GeSi2 [I-4m2], -2% biaxial strain in the (001) plane by Tersoff (force field) -> strain energy per atom 7.952 meV atom⁻¹, ⟨σ_∥⟩ (tension positive) -3.093 GPa
MgTaCu2 [Fm-3m] by PET-OMAD-S (machine-learned potential) (remark: without LO-TO splitting) -> highest-frequency Γ mode without LO–TO splitting 298 cm⁻¹
ordered ZrAl0.5In0.5 [I4/mmm], in the Zr2ZnIn lattice by r²SCAN -> (ρλ)_ab 9.649 10⁻¹⁶ Ω m², product of resistivity and electron mean free path along the c direction 19.74 10⁻¹⁶ Ω m²
Cs2SnBrCl3I2 [Fmm2], biaxially strained by +3% in the (100) plane by AM05 -> computed bandgap energy 1.1 eV